Calculated properties

* tetratantalum hafnium pentacarbide(0 0 1) slab (I4/m, tetragonal), film 4.5 angstroms in thickness: HSE (remark: doubtful: it includes the strain energy of another functional's geometry) surface energy per unit area 1.94 J/m^2
* Mo2AsP (P-6m2, hexagonal), neutral antisite molybdenum on the arsenic sublattice (MoAs), 36 atoms per supercell, pure elements as reference: r2SCAN+D3(BJ)-ATM defect formation energy 3.97 eV
* Mg4Bi3 (I-43d, cubic): HSE12 electronic density of states near the Fermi level (within about 0.4 eV) 0.448 states/eV per atom
* Y2AuAg3 (P4mm), (110) surface, 5.2 Å film: r²SCAN mean nearest-neighbour (NN) spacing 2.881 Å, film thickness (nucleus to nucleus) 2.853 Å, minimum nearest-neighbour distance 2.806 Å
* Cu2AgSn3Sb3 (R3, rhombohedral): LDA (remark: doubtful: it includes the strain energy of another functional's geometry) E_mix (ref. CuSnSb and AgSnSb, both P3m1) 1.367 meV/atom
* K2Au4AsPSe8 (P222, orthorhombic): r²SCAN absorption edge at α = 10 μm⁻¹ 2.248 eV, reflectance at 589 nm 26.09 %, 589 nm refractive index 3.030, 589 nm extinction coefficient 0.397, 193 nm refractive index 2.018, 193 nm extinction coefficient 1.511
* Ti2Pd2Sn(10-11) slab (R-3m, rhombohedral), film 3.7 angstroms in thickness: PBEsol+DMFT highest long-lived on-site d-electron moment in the paramagnetic (PM) phase 0.644 μ_B, largest instantaneous d-electron local moment 1.764 μ_B, quasiparticle mass enhancement factor m*/mb 1.495
* Pt2AuZn6 (C2/m, monoclinic), gallium dopant on a zinc site (GaZn) (next to 3 Au, 4 Pt and 5 Zn), 1/24 substitution: r²SCAN lattice parameter along the a axis 8.577 Å, length of lattice vector b 3.846 Å, lattice constant c 8.262 Å, mean distance between the dopant and its 12 nearest neighbours 2.763 Å, per-atom volume change ΔV/V0 0.237 %
* Nb4BSi (P4/mcc), (101) surface, 3.8 Å film: HSE vacuum work function 3.74 eV
* Zr3Pd4Sb4 (I-42m, tetragonal): r²SCAN atomic volume 22.9 A^3/atom
* SrMn2F6 (P-31m, trigonal), neutral fluorine vacancy (VF), cell size N_atoms = 27: TM total spin moment ms of the cell 29 μ_B, largest single-site spin moment (m_max) 4.570 μ_B
* Co4NiCu(11-20) slab (P3m1, trigonal), film 7.4 angstroms in thickness: vdW-DF magnetization M 1.23 μB/atom